Calculated properties

NiCuIn (11-20) (P3m1) (8.4 Å film) was studied in DFT-LDA, where its density of states within about 0.2 eV of the Fermi energy equals 0.535 states/eV per atom. TiNbSi4 (1 0 0) (Pmma) (5.4 Å film) was studied in GGA-PBEsol, where its density of states within about 0.2 eV of the Fermi energy equals 0.435 states/eV per atom. A slab model of the (001) surface of LaSe (about 9 Å thick) was studied in BLYP, where its density of states within about 0.2 eV of the Fermi energy equals 0.544 states/eV per atom. A (0001) film of Mn3Ir (about 8 Å thick, with Al for the outermost Mn) was studied in vdW-DF-cx, where its density of states within about 0.2 eV of the Fermi energy equals 0.912 states/eV per atom. Within GGA-PBE, NiAgCu2Al2 (1 1 0) (P4mm) (4.3 Å film) (remark: doubtful) is found to have a density of states within about 0.2 eV of the Fermi energy of 0.485 states/eV per atom. Within GGA-PBEsol, TiNbC (11-20) (P3m1) (7.6 Å film) is found to have a density of states within about 0.2 eV of the Fermi energy of 0.825 states/eV per atom. AgSnTeSe (R3m) was studied in WC, where its density of states within about 0.2 eV of the Fermi energy equals 0.308 states/eV per atom and its ⟨v_F⟩ equals 7.796 10⁵ m/s. Within GGA-PBEsol, the (010) surface of Ta2AsP (Imm2) (8.6 Å film) is found to have a density of states within about 0.2 eV of the Fermi energy of 0.660 states/eV per atom. Within DFT-LDA, Sc3Al (1 1 1) (Pm-3m) (12.6 Å film) is found to have a density of states within about 0.2 eV of the Fermi energy of 1.552 states/eV per atom. NiZnInBi (11-20) (P3m1) (4.3 Å film) was studied in GGA-PBEsol (remark: doubtful), where its density of states within about 0.2 eV of the Fermi energy equals 0.810 states/eV per atom. RuNiAl2 (P4/mmm) was studied in r²SCAN, where its density of states within about 0.2 eV of the Fermi energy equals 0.326 states/eV per atom and its ⟨v_F⟩ equals 5.542 10⁵ m/s. Within GGA-PBE, Re2RuPtSi2 (1 0 0) (Pmn2_1) (7.9 Å film) is found to have a density of states within about 0.2 eV of the Fermi energy of 0.697 states/eV per atom. Within WC, Ni (1 1 1) (Fm-3m) (6.1 Å film) is found to have a density of states within about 0.2 eV of the Fermi energy of 1.839 states/eV per atom, a spin polarisation in the vicinity of the Fermi level of -82.20 % and a largest local spin magnetic moment μ_spin of 0.729 μ_B. Within GGA-PBEsol, TiHfCN (11-20) (R3m) (7.8 Å film) is found to have a density of states within about 0.2 eV of the Fermi energy of 0.278 states/eV per atom. Within GGA-PBE, NiAg (P-6m2) (remark: doubtful) is found to have a density of states within about 0.2 eV of the Fermi energy of 1.050 states/eV per atom and a spin polarisation in the vicinity of the Fermi level of -43.12 %. A 2D sheet of CrTaTe4 (Pmn2_1) (1 layer) was studied in rev-vdW-DF2, where its density of states within about 0.2 eV of the Fermi energy equals 0.311 states/eV per atom, its spin polarisation in the vicinity of the Fermi level equals -33.58 % and its largest local spin magnetic moment μ_spin equals 2.676 μ_B. Within GGA-PBEsol, PtCuO2 (1 1 0) (Pmna) (9.9 Å film) is found to have a density of states within about 0.2 eV of the Fermi energy of 0.624 states/eV per atom. A 2D sheet of RhAsI (P3m1) (3 layers) was studied in r²SCAN, where its density of states within about 0.2 eV of the Fermi energy equals 0.532 states/eV per atom. Within GGA-PBEsol, Li2RhGa (1 1 0) (F-43m) (8.4 Å film) is found to have a density of states within about 0.2 eV of the Fermi energy of 0.438 states/eV per atom. PdNi (11-20) (P-6m2) (5.4 Å film) was studied in GGA-PBE, where its density of states within about 0.2 eV of the Fermi energy equals 1.719 states/eV per atom, its spin polarisation in the vicinity of the Fermi level equals -77.29 % and its largest local spin magnetic moment μ_spin equals 0.974 μ_B. Within GGA-PBE, a 2D sheet of TiSnS4 (P2/m) (2 layers) (remark: doubtful) is found to have a density of states within about 0.2 eV of the Fermi energy of 0.143 states/eV per atom. A slab model of the (100) surface of SrSi (about 9 Å thick) was studied in GGA-PBE, where its density of states within about 0.2 eV of the Fermi energy equals 0.668 states/eV per atom. Within GGA-PBE, the (0001) surface of FeCo2 (P-3m1) (12.3 Å film) is found to have a density of states within about 0.2 eV of the Fermi energy of 1.271 states/eV per atom, a spin polarisation in the vicinity of the Fermi level of -72.98 % and a largest local spin magnetic moment μ_spin of 2.537 μ_B. ordered TiSi0.5Ge0.5 (P-6m2) was studied in optB88-vdW (remark: doubtful), where its density of states within about 0.2 eV of the Fermi energy equals 0.435 states/eV per atom. Within GGA-PBEsol, ordered TiGe0.5Si1.5 (0 0 1) (P2/c) (8.6 Å film) is found to have a density of states within about 0.2 eV of the Fermi energy of 0.700 states/eV per atom. Within GGA-PBE, the (100) surface of ZrTiN2 (Pmmn) (4.6 Å film) is found to have a density of states within about 0.2 eV of the Fermi energy of 0.528 states/eV per atom. Within GGA-PBEsol, ZrGeSi (0 0 1) (C2/c) (6.8 Å film) is found to have a density of states within about 0.2 eV of the Fermi energy of 0.724 states/eV per atom. AuBiTe4 (P2/m) was studied in GGA-PBE, where its density of states within about 0.2 eV of the Fermi energy equals 0.381 states/eV per atom. α-Ga was studied in RPBE, where its density of states within about 0.2 eV of the Fermi energy equals 0.217 states/eV per atom and its ⟨v_F⟩ equals 7.889 10⁵ m/s. Within revPBE, FeB-type HfSi (Pnma) is found to have a density of states within about 0.2 eV of the Fermi energy of 0.227 states/eV per atom. ZrTaC2 (1 1 0) (P4/mmm) (4.6 Å film) was studied in DFT-LDA, where its density of states within about 0.2 eV of the Fermi energy equals 0.319 states/eV per atom. Within GGA-PBEsol, the (110) surface of Li2AgAl (F-43m) (8.8 Å film) is found to have a density of states within about 0.2 eV of the Fermi energy of 0.309 states/eV per atom.